- ZnAgPtSc(1 1 0) surface [F-43m], 11.3 Å thick film: r2SCAN+rVV10+SOC surface energy 1.4 J/m^2
- PdBaO3(11-20) surface [P6_3mc], 5.7 Å thick film: vdW-DF-cx (remark: doubtful: it includes the strain energy of another functional's geometry) surface energy 1.0 J/m^2
- RhMo2Ta3(0 1 0) surface [Cmmm], 13.4 Å thick film: HSE (remark: doubtful: it includes the strain energy of another functional's geometry) surface energy 3.6 J/m^2
- BeHg2Te3 [Cmc21], (100) surface, 13.1 Å film: LDA (remark: doubtful: it includes the strain energy of another functional's geometry) surface energy 0.3 J/m^2
- Ru3Ti2Zr(1 1 0) surface [P4/mmm], 8.8 Å thick film: r²SCAN surface energy 2.5 J/m^2
- Ni3Pt(10-10) surface [R-3m], 5.3 Å thick film: r2SCAN+rVV10 (remark: doubtful: it includes the strain energy of another functional's geometry) surface energy 2.4 J/m^2
- Al4FeSc2Ge2(0 0 1) surface [I4/mmm], 9.4 Å thick film: GGA-PBEsol surface energy 0.9 J/m^2
- AlGaSrSe4(1 0 1) surface [P4/nbm], 4.8 Å thick film: PBEsol+D3 (remark: doubtful: it includes the strain energy of another functional's geometry) surface energy 0.5 J/m^2
- AuNi(0 0 1) surface [P4/nmm], 13.9 Å thick film: MACE-MPA-0 (machine-learned potential) surface energy 1.0 J/m^2
- Ag9Cu [P4/m], (110) surface, 4.5 Å film: r2SCAN+D3(BJ)-ATM+SOC (remark: doubtful: it includes the strain energy of another functional's geometry) surface energy 1.3 J/m^2
- RuCs2O2Cl4(1 0 0) surface [I4/mmm], 14.5 Å thick film: r²SCAN surface energy 0.1 J/m^2
- Ni3Ta2(1 1 0) surface [P4/nmm], 4.4 Å thick film: HSE (remark: doubtful: it includes the strain energy of another functional's geometry) surface energy 2.3 J/m^2
- In5As2Sb3(11-20) surface [R-3m], 4.1 Å thick film: LDA (remark: doubtful: it includes the strain energy of another functional's geometry) surface energy 0.5 J/m^2
- VHf2CN2(11-20) surface [P3m1], 4.7 Å thick film: GGA-PBEsol surface energy 3.2 J/m^2
- Mo2Ta5(0001) surface [R-3m], 19.5 Å thick film: HISS (remark: doubtful: it includes the strain energy of another functional's geometry) surface energy 3.9 J/m^2
- AlSc2N3(1 0 0) surface [P2_1/m], 10.6 Å thick film: r²SCAN surface energy 3.8 J/m^2